ScPO4 (space group P2/c) by r2SCAN0 => calculated lowest direct band-gap energy E_dir 6.916 eV
tetragonal ordered In0.2Ga0.4Al0.4Sb (space group I-4m2) by HSE06 => calculated lowest direct band-gap energy E_dir 0.966 eV
rhombohedral ordered Mg0.4Cd0.6S (space group R-3m), +1% biaxial strain in the (10-10) plane by TASK => calculated lowest direct band-gap energy E_dir 2.630 eV
trigonal Ba2ZnH6 (space group P-3m1) by PBEsol => calculated lowest direct band-gap energy E_dir 1.467 eV